According to r²SCAN, Eu₂AlGe₂ in P4/mbm has a net magnetic moment of 0.00 μB per atom.

At the r²SCAN level, NiFeOF₃ in C2/m shows a net magnetic moment of 0.50 μB per atom.

According to PBE, LiYPd₂ in Fm3̄m has a net magnetic moment of 0.00 μB per atom.

According to PBE+U, Pb₂MnNbO₆ in P1 has a net magnetic moment of 0.00 μB per atom.

At the PBE level, Y2Fe3Pt in R-3m shows a net magnetic moment of 0.99 μB per atom.

According to PBE, K₆AsI₃ in R3̄ has a net magnetic moment of 0.00 μB per atom.

According to r²SCAN, Zr₂Pd₃ZnIn₂ in P4̄m2 has a net magnetic moment of 0.00 μB per atom.

At the r2SCAN+U level, CoFe₂O₄ in R3m shows a net magnetic moment of 0.71 μB per atom. When CoFe2O4 (spinel, Fd-3m) is measured, the saturation moment per atom is 0.529 μB (0 K).

At the r²SCAN level, La₂Si₂Sb in R3̄m shows a net magnetic moment of 0.00 μB per atom.

According to r2SCAN+rVV10, Na₂PbO(OH)₂ in P4/nmm has a net magnetic moment of 0.00 μB per atom.

According to r²SCAN, NaCa₂Pt₂ in Immm has a net magnetic moment of 0.00 μB per atom.

At the r²SCAN level, AgIrF₆ in R3̄ shows a net magnetic moment of 0.25 μB per atom.

According to r²SCAN, La3ZrSb5 in P63/mcm has a net magnetic moment of 0.00 μB per atom.

According to r²SCAN, Ac₂Ti₃O₉ in P4/mmm has a net magnetic moment of 0.00 μB per atom.

According to r2SCAN+rVV10, CsPbInSe₃ in Cmcm has a net magnetic moment of 0.00 μB per atom.

According to LDA, SbAs₃Se₆ in P2₁ has a net magnetic moment of 0.00 μB per atom.

At the r²SCAN level, InIrS₃ in P2₁/c shows a net magnetic moment of 0.00 μB per atom.

At the r2SCAN+U level, BaLu₂NiO₅ in Pnma shows a net magnetic moment of 0.00 μB per atom.

According to HSE06, K2TiTeO6 in P4mm has a net magnetic moment of 0.00 μB per atom.

At the r²SCAN level, NaMn7O12 in Im-3 shows a net magnetic moment of 1.30 μB per atom.

At the r2SCAN+rVV10 level, Ra₂HgBi₂ in Cmc2₁ shows a net magnetic moment of 0.00 μB per atom.

At the PBE level, SrPSe₃ in P2₁/c shows a net magnetic moment of 0.00 μB per atom.

According to r2SCAN+U, Na₄Ni₃Sb₂O₁₀ in C2/m (remark: the magnetic order is undecided) has a net magnetic moment of 0.32 μB per atom.

At the HSE06 level, SrYCuS₃ in Cmcm shows a net magnetic moment of 0.00 μB per atom.

According to r²SCAN, CoZnGe in Imm2 has a net magnetic moment of 0.06 μB per atom.

According to r2SCAN+rVV10, CrSO4 in C2/c has a net magnetic moment of 0.00 μB per atom.

According to r²SCAN, LuZrBi in I4/mmm has a net magnetic moment of 0.00 μB per atom.

According to r²SCAN, Sr2ScReO6 in I4/m has a net magnetic moment of 0.20 μB per atom.

According to r2SCAN+rVV10, AgSnSbTe₃ in Imm2 has a net magnetic moment of 0.00 μB per atom.

At the r²SCAN level, Ca₂FeCrO₄ in I4/mmm shows a net magnetic moment of 0.00 μB per atom.

According to r²SCAN, LuMgNi4Sn2 in R-3m has a net magnetic moment of 0.00 μB per atom.

According to r²SCAN, Ga₂CrMoO₆ in R3 has a net magnetic moment of 0.00 μB per atom.